Crystal; Symmetry; Method; Result
orthorhombic RbAuTe (rubidium gold telluride); Pmma; GGA-PBE; formation energy -0.69 eV atom⁻¹
hexagonal NaZnAs (sodium zinc arsenide); P6̄m2; HSE; calculated smallest direct band-gap energy Eg,dir 1.13 eV
LiSiB; F-43m; HSE; calculated band-gap energy 0.67 eV
trigonal LiCrVF₆ (lithium chromium vanadium fluoride); P3̄1c; HSE; "maximum local magnetic moment 2.48 Bohr magnetons; saturation magnetization 0.72 T; energy gain of the FM state over the most stable alternative spin configuration 2 meV per magnetic atom"